DFT (r2SCAN) run on Al2Ga5P3Sb4 [R3m] finished: softest optical mode frequency at q = 0 (negative if unstable) = 31.35 cm⁻¹
r2SCAN+D3(BJ) run on MoRe2S5Se [Cm] finished: softest optical mode frequency at q = 0 (negative if unstable) = 95.95 cm⁻¹